First-principles data

compound & space group & theory & density of states within about 0.4 eV of the Fermi level [states/eV per atom] \\
\hline
Sn2S2SeTe & #156 & PBE+D3(BJ) & 0.265 \\
Sn3HfSe8 & #121 & PBEsol & 0.292 \\